Compound & Space group & System & Method & Formation energy [eV] \\
\hline
β-molybdenum diboride & - & neutral interstitial oxygen atom, B-rich environment, 24 atoms per supercell & GGA-PBEsol & 1.55 \\
MnCdS2 & R3m & neutral missing manganese atom, 28-atom simulation cell, with respect to the elemental phases & PET-OMat-S+D3(BJ) (machine-learned potential) & 2.11 \\
ordered Si0.75Ge0.25O2 & C2 & neutral germanium-on-silicon antisite (site 1 of 2), 24-atom simulation cell, with respect to the elemental phases & MACE-MPA-0 (machine-learned potential) & 3.60 \\
Bi3SbSe2Te4 & Cm & neutral missing selenium atom (site 2 of 2), 30-atom simulation cell, with respect to the elemental phases & PBE+D3(BJ) & 1.75 \\